DFT results

crystal  space group  theory  magnetic polarization J [T]  degree of spin polarisation at the Fermi energy [%]
LaYSc3  C2/m  r2SCAN  0.016  -6